Relaxed structures from a DFT study of As on Te's site next to P on Te's site in CdTe (F-43m)

They can include metastable forms, forms that only their symmetry keeps from distorting, and reference structures, such as a clean host or a free molecule. Many lattices were held, and may come from another functional. Learned potentials proposed many of the starting structures, and made any amorphous part.

A supercell with the defect (1 As, 108 Cd, 1 P and 106 Te atoms, charge +2), relaxed in r2SCAN:
216
Lattice="0 0 19.6721 0 19.6724 0 -19.6724 0 0" pbc="T T T"
Cd -6.527 0.041 0.004
Cd -9.843 9.816 0.014
Cd -3.315 3.275 0.051
Cd -3.217 16.43 0.182
Te -1.49 11.349 1.493
Te -11.512 1.691 1.61
Te -14.745 4.939 1.628
Te -8.156 4.884 1.644
Te -1.631 4.921 1.62
Te -17.999 8.159 1.605
Te -11.461 8.177 1.649
Te -4.912 8.172 1.638
Te -14.744 11.461 1.624
Te -17.979 14.737 1.615
Te -11.494 14.752 1.626
Te -14.713 18.045 1.623
Te -8.323 18.153 1.575
Te -4.815 1.53 1.691
Te -17.992 1.665 1.694
Te -8.228 11.443 1.732
Te -5.038 14.953 1.993
P -2.126 17.201 2.404
Cd -19.402 16.723 2.954
Cd -3.003 12.878 3.173
Cd -16.299 0.002 3.294
Cd -9.912 0.083 3.294
Cd -6.501 3.213 3.262
Cd -13.111 3.32 3.28
Cd -0.062 3.28 3.299
Cd -16.401 6.526 3.283
Cd -3.279 6.525 3.275
Cd -9.783 6.551 3.272
Cd -19.643 9.722 3.272
Cd -13.11 9.817 3.272
Cd -6.479 9.833 3.306
Cd -16.31 13.132 3.278
Cd -9.892 13.145 3.311
Cd -13.081 16.419 3.279
Cd -3.242 19.368 3.3
Cd -6.879 16.642 3.419
As -3.006 15.474 3.713
Te -1.69 1.558 4.844
Te -17.997 11.443 4.849
Te -14.734 1.674 4.933
Te -8.305 1.76 4.912
Te -18.052 4.895 4.913
Te -4.92 4.901 4.909
Te -11.497 4.984 4.909
Te -14.763 8.185 4.902
Te -8.157 8.208 4.916
Te -1.634 8.162 4.917
Te -11.487 11.453 4.926
Te -4.826 11.549 4.885
Te -14.696 14.747 4.918
Te -17.977 18.057 4.933
Te -11.489 18.064 4.935
Te -8.291 14.771 4.979
Te -5.306 18.362 4.976
Cd -3.685 16.519 6.272
Cd -0.048 0.008 6.537
Cd -3.286 3.234 6.512
Cd -3.293 9.797 6.515
Cd -6.572 13.133 6.529
Cd -16.313 16.385 6.531
Cd -13.116 0.027 6.586
Cd -16.418 3.272 6.57
Cd -9.91 3.371 6.593
Cd -19.668 6.528 6.578
Cd -6.555 6.538 6.561
Cd -13.135 6.578 6.58
Cd -16.368 9.802 6.558
Cd -9.828 9.818 6.552
Cd -13.097 13.086 6.59
Cd -9.91 16.422 6.621
Cd -6.819 0.25 6.758
Cd -19.259 12.71 6.954
Te -1.755 17.904 7.963
Te -4.913 14.774 8.126
Te -18.064 1.611 8.178
Te -11.488 1.667 8.223
Te -4.928 1.697 8.246
Te -14.776 4.921 8.195
Te -8.202 4.942 8.222
Te -1.656 4.882 8.171
Te -18.046 8.202 8.194
Te -11.478 8.208 8.203
Te -4.913 8.196 8.186
Te -1.686 11.444 8.219
Te -14.774 11.472 8.206
Te -8.181 11.475 8.166
Te -11.506 14.745 8.241
Te -17.994 14.808 8.22
Te -14.751 18.039 8.21
Te -8.279 18.052 8.268
Cd -3.275 19.589 9.718
Cd -16.416 0 9.832
Cd -0.017 3.263 9.825
Cd -3.274 6.537 9.813
Cd -16.404 6.559 9.84
Cd -13.112 9.843 9.847
Cd -6.555 9.842 9.822
Cd -9.812 13.11 9.827
Cd -3.295 13.171 9.834
Cd -6.559 16.404 9.808
Cd -0.121 16.427 9.764
Cd -9.892 0.034 9.907
Cd -13.14 3.299 9.853
Cd -6.57 3.326 9.89
Cd -9.841 6.583 9.858
Cd -0.009 9.802 9.874
Cd -16.36 13.125 9.881
Cd -13.125 16.406 9.872
Te -1.668 1.579 11.401
Te -18.092 18.011 11.41
Te -4.915 18.034 11.44
Te -14.777 1.635 11.47
Te -8.2 1.655 11.503
Te -18.048 4.905 11.457
Te -11.48 4.929 11.48
Te -4.908 4.945 11.5
Te -14.756 8.197 11.47
Te -8.187 8.222 11.481
Te -1.662 8.185 11.481
Te -18.039 11.479 11.471
Te -11.456 11.481 11.469
Te -4.914 11.496 11.45
Te -14.751 14.763 11.516
Te -8.177 14.758 11.46
Te -1.644 14.765 11.468
Te -11.488 18.028 11.525
Cd -13.131 0.022 13.123
Cd -0.009 0.005 13.069
Cd -3.28 3.226 13.066
Cd -16.404 3.283 13.107
Cd -9.844 3.301 13.13
Cd -19.666 6.553 13.098
Cd -13.113 6.569 13.117
Cd -6.557 6.585 13.126
Cd -16.384 9.838 13.106
Cd -9.824 9.855 13.127
Cd -3.287 9.858 13.105
Cd -13.075 13.117 13.121
Cd -6.555 13.119 13.106
Cd -0.003 13.116 13.109
Cd -16.457 16.4 13.085
Cd -9.795 16.399 13.123
Cd -3.301 16.403 13.093
Cd -6.548 19.67 13.104
Te -18.049 1.624 14.732
Te -14.756 4.917 14.741
Te -1.656 4.901 14.698
Te -18.028 8.193 14.735
Te -14.732 11.475 14.736
Te -14.779 18.016 14.715
Te -1.644 18.034 14.725
Te -11.475 1.642 14.759
Te -4.908 1.623 14.757
Te -8.188 4.935 14.757
Te -11.463 8.206 14.75
Te -4.905 8.213 14.762
Te -8.177 11.494 14.771
Te -1.647 11.493 14.757
Te -18.059 14.76 14.762
Te -11.435 14.757 14.762
Te -4.913 14.762 14.752
Te -8.148 18.022 14.779
Cd -0.005 3.309 16.333
Cd -16.377 13.114 16.349
Cd -13.114 16.401 16.348
Cd -16.378 19.666 16.345
Cd -9.811 0.008 16.377
Cd -13.113 3.29 16.385
Cd -6.554 3.281 16.376
Cd -3.281 6.522 16.364
Cd -16.382 6.562 16.377
Cd -9.827 6.574 16.393
Cd -19.667 9.834 16.359
Cd -13.091 9.848 16.387
Cd -6.546 9.839 16.395
Cd -9.797 13.141 16.419
Cd -3.258 13.162 16.386
Cd -6.475 16.424 16.429
Cd -0.064 16.381 16.373
Cd -3.294 19.623 16.375
Te -14.774 1.64 18.008
Te -8.179 1.644 18.025
Te -1.682 1.677 17.991
Te -18.026 4.901 18.005
Te -11.465 4.923 18.021
Te -4.907 4.9 18.032
Te -14.737 8.2 18.014
Te -8.182 8.209 18.042
Te -1.62 8.162 17.983
Te -18.002 11.464 17.988
Te -11.441 11.48 18.035
Te -4.867 11.479 18.044
Te -14.731 14.742 17.995
Te -18.003 17.971 18.007
Te -11.488 18.044 17.988
Te -8.15 14.803 18.087
Te -1.678 14.797 18.097
Te -4.839 18.016 18.131
Cd -19.272 0.403 19.269
Cd -13.099 0.028 19.63
Cd -19.659 6.54 19.638
Cd -3.282 9.735 19.632
Cd -16.378 9.828 19.647
Cd -6.746 12.877 19.555
Cd -19.608 13.147 19.577
Cd -13.111 13.099 19.649
Cd -16.362 3.309 19.664
Cd -9.819 3.292 19.658
Cd -6.563 6.534 19.658
Cd -13.097 6.566 19.652
Cd -16.301 16.378 19.667
Cd -9.897 16.417 19.667
